First-principles data

- AlAsS4 (space group I-4): DFT-r2SCAN average electron effective mass 0.68 m_0
- perovskite SrTaO2N (space group I4/mcm): DFT-r2SCAN average electron effective mass 0.50 m_0
- PtRhSBr₅ (space group P1̄, No. 2): r2SCAN+rVV10 average electron effective mass 1.67 m_0
- TlSbS₂ (thallium antimony sulfide) (space group P2₁/m, No. 11): DFT-PBE average electron effective mass 0.28 m_0
- HgSi2O4 (space group Imma): DFT-r2SCAN average electron effective mass 0.71 m_0
- NaLiMnSe₂ (space group P3m1, No. 156): DFT-r2SCAN average electron effective mass 1.91 m_0
- scheelite-type silver perrhenate: r2SCAN+rVV10 average electron effective mass 1.24 m_0
- stannite-type Cu₂ZnSiTe₄: DFT-r2SCAN average electron effective mass 0.23 m_0
- ilmenite-type zinc metagermanate (space group R3̄, No. 148): DFT-r2SCAN average electron effective mass 0.25 m_0
- Ag2SeO3 (space group P31m): r2SCAN+rVV10 average electron effective mass 0.65 m_0
- natrite (sodium carbonate): DFT-r2SCAN average electron effective mass 0.63 m_0
- Ca₂PI (space group R3̄m, No. 166): r2SCAN+rVV10 average electron effective mass 0.47 m_0